DFT results

threefold-coordinated Ga atom with one dangling bond and three N neighbours, near the interface between SiO2 and the polar faces of Al0.25Ga0.75N, 0.6 Å into the Al0.25Ga0.75N from interface 1, the metal face, (0001), of Al0.25Ga0.75N against SiO2, total charge 0, reaction: Ga• + H2O → Ga-OH + H | HISS (remark: one path at one site in one model; the released atom ends up bonded, not free; the end is hardly a minimum; the products have a lower arrangement; not checked against measurements) | relative energy of the final state (zero: separated neutral dangling bond and H2O gas molecule) -0.31 eV
Si dangling bond with two Si and one O back bonds near the Si(001)/HfO2 interface, 0.6 Å into the Si from interface 2, the lower (001) face of Si against HfO2, total charge 0, reaction: Si• + H2O → Si-OH + H | RPBE (remark: one path at one site in one model; the released atom ends up bonded, not free; not checked against measurements) | relative energy of the final state (zero: separated neutral dangling bond and H2O gas molecule) -0.12 eV